| crystal | space group | system | functional | remark | result |
|---|---|---|---|---|---|
| BiCa2O4 | #227 | neutral oxygen-site vacancy, supercell size: 56 atoms | LDA | - | near-Fermi-level density of states (DOS, window half-width ≈ 0.4 eV) 0.292 states/eV per atom |
| Ca4Au3Sb | I4/mmm | Ni substituting for Au (14-fold site), 1 in 12 | r2SCAN+rVV10 | doubtful | cell spin magnetic moment 0.614 Bohr magnetons |
| KLa2O6Ta | #146 | neutral oxygen-site vacancy (3-fold site), supercell size: 30 atoms | r2SCAN | doubtful: the cells may differ in a second way, such as a distortion that only some of them made, so their differences needn't come from the stated change | maximum host-atom displacement 0.972 Å |
| BiInSe3(010) surface | #62 | film 8.2 angstroms in thickness | HSE06 | - | electron affinity χ 4.12 eV |
| B2Nb2Ru | #128 | substitutional carbon impurity at the boron site, 1 out of 16 | PBEsol | - | near-Fermi-level density of states (DOS, window half-width ≈ 0.4 eV) 0.572 states/eV per atom |
| B2Ba2CdO6(100) surface | #12 | film 12.7 angstroms in thickness | r2SCAN+D3(BJ)+SOC | - | VBM depth below vacuum 4.26 eV |
| AlCu2InS2Se2(100) surface | #5 | film 8.3 angstroms in thickness | r2SCAN | - | VBM depth below vacuum 4.95 eV |
| SSe4TeY4 | #8 | - | HSE06 | - | cell volume per atom 29.2 Å³ per atom |
| Sr8In2P | P-1 | - | r2SCAN | - | unit cell dimension a 4.431 Å; b-axis lattice constant 9.197 Å; unit-cell parameter c 12.50 Å |
| F2MnS6 | #12 | - | r2SCAN+rVV10 | not the ground state; doubtful | hole effective mass (harmonic mean over directions) 3.202 m_0 |
| ScMnS2 | P4/mmm | - | r2SCAN | - | K_0 94 GPa |
| ScHf4N5 | R-3m | neutral N vacancy (site 2 of 3), 30-atom cell, from the pure elements | PET-MAD-S 1.6 (machine-learned potential) | - | energy of formation 3.42 eV |
| Ag2CuInS4 | I-4 | (100) surface, 5.6 Å film | r2SCAN | - | average nearest-neighbor distance 2.256 Å; film thickness measured between the outermost atomic centers 5.481 Å; minimum interatomic distance 2.075 Å |
| S4ScY4(101) surface | #87 | film 9.1 angstroms in thickness | HISS | - | calculated bandgap energy 0.00 eV |
| MoTa5V4 | #8 | - | MACE-MPA-0 (machine-learned potential) | - | heat of formation -0.01 eV per atom |
| Al3CrLa2 | #194 | substitutional molybdenum impurity at the chromium site, 1 out of 6 | r2SCAN+rVV10 | - | near-Fermi-level density of states (DOS, window half-width ≈ 0.4 eV) 0.593 states/eV per atom; degree of spin polarisation around E_F -3.87 %; cell spin magnetic moment 15.4 Bohr magnetons; largest local magnetic moment (spin contribution) 3.682 Bohr magnetons |
| Cd4SeTe4Zn | #119 | - | r2SCAN | - | heat of formation -0.59 eV per atom |
| L12 Pt3Sn | - | substitutional gold impurity at the platinum site, x_Au = 16.7% | PBEsol | - | near-Fermi-level density of states (DOS, window half-width ≈ 0.4 eV) 0.453 states/eV per atom |
| Mn4P2U(001) surface | #136 | film 7.1 angstroms in thickness | PBEsol+SOC | doubtful | near-Fermi-level density of states (DOS, window half-width ≈ 0.2 eV) 1.587 states/eV per atom; largest local magnetic moment (spin contribution) 2.421 Bohr magnetons; highest atom-resolved orbital moment m_L in absolute value 0.615 Bohr magnetons |
| F4Fr5H | #87 | - | r2SCAN | - | cell volume per atom 30.0 Å³ per atom |
| AgTaSeS2 | Cmcm | - | r2SCAN | - | heat of formation -0.72 eV per atom |
| AlFeHfPt(110) surface | #216 | film 4.4 angstroms in thickness | mBEEF | - | near-Fermi-level density of states (DOS, window half-width ≈ 0.2 eV) 0.724 states/eV per atom; largest local magnetic moment (spin contribution) 2.522 Bohr magnetons |
| MoTa | #99 | neutral tantalum-site vacancy (next to 8 Mo), 24-atom simulation cell, Ta-rich chemical potentials | r2SCAN | - | energy of formation 4.95 eV |
| Al2Ni4ScTi | #123 | substitutional tungsten impurity at the titanium site, 1 out of 4 | BEEF-vdW | - | substitution energy 1.57 eV |